Calculated properties

According to r²SCAN with semicore states, an O atom (bonded to 1 In and 2 Ga at 1.84 to 2.18 Å) in amorphous InGaZnO₄ quenched at 270 K/ps (melt-quench model no. 4, without defects) (remark: such values missed their lab check; a learned potential made the glass) has a ¹⁷O quadrupole coupling C_Q (eQV_zz/h) of 5.95 MHz.
According to HSE06 on r²SCAN geometries, an O atom (bonded to 4 In; 3.67 Å from the defect) at an O vacancy (charge 0; the missing O was bonded to 2 In and 2 Zn; nearest metals In at 1.8 Å, Zn at 2.0 Å, Zn at 2.1 Å, In at 2.4 Å and Zn at 3.2 Å) in a-InGaZnO (In:Ga:Zn = 3:1:1) (remark: such values missed their lab check; a learned potential made the glass) has a ¹⁷O quadrupole coupling C_Q (eQV_zz/h) of -1.85 MHz.